Calculated properties

Task: estimate the DFT (r2SCAN) result for Al4NiMg (Cmcm, No. 63).
Answer: C11 136 GPa, C12 48.3 GPa, C13 77.4 GPa, C22 182 GPa, C23 70.2 GPa and C33 119 GPa

Q: What does r2SCAN+rVV10 give for C10H8N2S (P-1)?
A: The C44 is 6.8 GPa, the C55 is 10.6 GPa, the C66 is 7.1 GPa, the C14 is 2.0 GPa, the C15 is 3.1 GPa and the C16 is 1.9 GPa.

Task: estimate the DFT (r2SCAN) result for Sr2Ir3O8 (C2/m).
Answer: C46 0.7 GPa

Q: What does r2SCAN+rVV10 give for Na2Mg(SO3)2·2H2O (P-1, No. 2)?
A: The C45 is 2.4 GPa, the C46 is 0.8 GPa and the C56 is -1.4 GPa.

Task: estimate the DFT (r2SCAN) result for Gd2CN3I (Cmmm, No. 65).
Answer: C44 30.0 GPa, C55 33.1 GPa and C66 47.2 GPa

Q: What does DFT (r2SCAN) give for Nd2B8O15 (P2/c, No. 13)?
A: The C46 is 17.7 GPa.

Q: What does r2SCAN+rVV10 give for Bi2SnCd (I-42d, No. 122)?
A: The C11 is 46.3 GPa, the C12 is 29.3 GPa, the C13 is 31.2 GPa, the C33 is 49.9 GPa, the C44 is 19.9 GPa and the C66 is 19.5 GPa.

Q: What does DFT (r2SCAN) give for AuPd2Sr8 (C2/m, No. 12)?
A: The C11 is 27.4 GPa, the C12 is 21.0 GPa, the C13 is 11.9 GPa, the C22 is 30.6 GPa, the C23 is 14.0 GPa and the C33 is 33.6 GPa.

Task: estimate the DFT (r2SCAN) result for BiSiF7 (P2_1, No. 4).
Answer: C46 0.4 GPa

Q: What does DFT (r2SCAN) give for InRh5Sc2B2 (P4/mbm, No. 127)?
A: The C11 is 314 GPa, the C12 is 132 GPa, the C13 is 147 GPa, the C33 is 319 GPa, the C44 is 100 GPa and the C66 is 101 GPa.

Q: What does DFT (r2SCAN) give for Ga6Cr2Zr3 (Pmmn, No. 59)?
A: The C44 is 59.0 GPa, the C55 is 78.8 GPa and the C66 is 78.4 GPa.

Q: What does DFT (r2SCAN) give for Ag2PdY3 (P4/mmm, No. 123)?
A: The C11 is 118 GPa, the C12 is 59.2 GPa, the C13 is 61.5 GPa, the C33 is 110 GPa, the C44 is 30.3 GPa and the C66 is 32.2 GPa.

Task: estimate the DFT (r2SCAN) result for monoclinic NbAlO4.
Answer: C44 61.0 GPa, C55 67.6 GPa, C66 59.1 GPa, C15 -6.4 GPa, C25 10.1 GPa and C35 3.5 GPa

Q: What does DFT (r2SCAN) give for Sr2Cu3Ga2 (C2/m)?
A: The C44 is 32.7 GPa, the C55 is 21.5 GPa, the C66 is 4.5 GPa, the C15 is -16.6 GPa, the C25 is 0.6 GPa and the C35 is 16.9 GPa.

Q: What does DFT (r2SCAN) give for RuAuF6 (R-3, No. 148) (remark: elastically unstable)?
A: The C15 is 0.5 GPa.

Task: estimate the DFT (r2SCAN) result for Ru2Si (Pnma).
Answer: C44 133 GPa, C55 74.5 GPa and C66 140 GPa